Calculated properties

Sc2ZrTiAg8 (space group I4/mmm)
functional: PET-OMat-S (machine-learned potential)
G_Hill: 33.55 GPa
modulus of elasticity (Hill average): 90.15 GPa
largest normal-mode wavenumber at the simulation cell's Brillouin-zone center: 224.0 cm-1
ΔE_mix vs. P4/mmm ScTiAg4 and P4/mmm ScZrAg4: 1.591 meV per atom
Poisson's ratio (Voigt–Reuss–Hill average): 0.344
polycrystalline P-wave velocity: 4.164 km s⁻¹

ordered GeS0.25Te0.75 (space group R-3m)
functional: DFT (PBEsol)
G_Hill: 45.92 GPa
modulus of elasticity (Hill average): 109.5 GPa
elastic constant C11: 117.0 GPa
elastic constant C12: 24.54 GPa
elastic constant C13: 38.84 GPa
elastic constant C33: 96.05 GPa

PbFe2S4 (space group I4/m)
functional: DFT (PBEsol)
G_Hill: 11.73 GPa
modulus of elasticity (Hill average): 31.47 GPa
highest spin moment of any atom: 1.973 Bohr magnetons
Poisson's ratio (Voigt–Reuss–Hill average): 0.341
polycrystalline P-wave velocity: 2.977 km s⁻¹
polycrystalline transverse sound velocity: 1.461 km s⁻¹

Nb3AlCN (space group P-3m1)
functional: PET-OMAD-S (machine-learned potential)
G_Hill: 105.5 GPa
modulus of elasticity (Hill average): 267.7 GPa
elastic constant C11: 301.6 GPa
elastic constant C12: 114.8 GPa
elastic constant C13: 148.6 GPa
elastic constant C33: 317.2 GPa

Lu3GeS2 (space group P-3m1)
functional: PET-OMAD-S (machine-learned potential)
G_Hill: 22.43 GPa
modulus of elasticity (Hill average): 60.50 GPa
elastic constant C11: 95.68 GPa
elastic constant C12: 40.03 GPa
elastic constant C13: 62.69 GPa
elastic constant C33: 80.10 GPa

Pb3Ge2HgTe6 (space group C2/m)
functional: MACE-MPA-0 (machine-learned potential)
G_Hill: 16.04 GPa
modulus of elasticity (Hill average): 42.15 GPa
Poisson's ratio (Voigt–Reuss–Hill average): 0.314
polycrystalline P-wave velocity: 2.787 km s⁻¹
polycrystalline transverse sound velocity: 1.453 km s⁻¹
Θ_D (elastic): 153.2 K

Ta2W2Co (space group I4/mmm)
functional: EAM (force field)
remark: not the ground state
G_Hill: 86.90 GPa
modulus of elasticity (Hill average): 228.0 GPa
elastic constant C11: 297.5 GPa
elastic constant C12: 164.2 GPa
elastic constant C13: 159.4 GPa
elastic constant C33: 262.0 GPa

Ti4AgAl3 (space group Pmmm)
functional: PET-OMAD-S (machine-learned potential)
G_Hill: 50.83 GPa
modulus of elasticity (Hill average): 132.2 GPa
Poisson's ratio (Voigt–Reuss–Hill average): 0.301
polycrystalline P-wave velocity: 5.995 km s⁻¹
polycrystalline transverse sound velocity: 3.200 km s⁻¹
Θ_D (elastic): 423.2 K

ordered Hf0.75Ti0.25RhBi (space group P-43m)
functional: PET-OMat-S (machine-learned potential)
G_Hill: 47.22 GPa
modulus of elasticity (Hill average): 127.0 GPa
elastic constant C11: 201.6 GPa
elastic constant C12: 102.9 GPa
elastic constant C44: 45.87 GPa
Poisson's ratio (Voigt–Reuss–Hill average): 0.344

W2IrRu (space group Cmmm)
functional: PET-OMAD-S (machine-learned potential)
G_Hill: 148.8 GPa
modulus of elasticity (Hill average): 386.6 GPa
Poisson's ratio (Voigt–Reuss–Hill average): 0.299
polycrystalline P-wave velocity: 5.263 km s⁻¹
polycrystalline transverse sound velocity: 2.817 km s⁻¹
Θ_D (elastic): 382.9 K

HfAlC2 (space group P4/mmm)
functional: PET-OMAD-S (machine-learned potential)
G_Hill: 109.4 GPa
modulus of elasticity (Hill average): 280.1 GPa
elastic constant C11: 402.1 GPa
elastic constant C12: 140.6 GPa
elastic constant C13: 111.1 GPa
elastic constant C33: 384.8 GPa

Ti4CoNi7 (space group P2/m)
functional: PET-OMat-S (machine-learned potential)
G_Hill: 90.39 GPa
modulus of elasticity (Hill average): 233.4 GPa
largest normal-mode wavenumber at the simulation cell's Brillouin-zone center: 408.0 cm-1
Poisson's ratio (Voigt–Reuss–Hill average): 0.291
polycrystalline P-wave velocity: 6.455 km s⁻¹
polycrystalline transverse sound velocity: 3.504 km s⁻¹